Task: estimate the r2SCAN meta-GGA result for FrInPb (space group P4/nmm, tetragonal).
Answer: spectral position of the reflectivity minimum 400 nm and reflectance at the local minimum of the reflection spectrum 45 %

Q: What does r2SCAN meta-GGA give for Ti3NiPt2Ga2Al (space group Amm2, orthorhombic)?
A: The Fermi-level density of states is 0.23 per eV per atom.

Task: estimate the r2SCAN meta-GGA result for LaMoN3 (space group P21/m, monoclinic).
Answer: average La Bader charge 2.04 e, average Mo Bader charge 2.28 e and average N Bader charge -1.44 e

Q: What does r2SCAN meta-GGA give for NbVW6 (space group Cmmm, orthorhombic)?
A: The formation energy per atom is -0.06 eV atom⁻¹.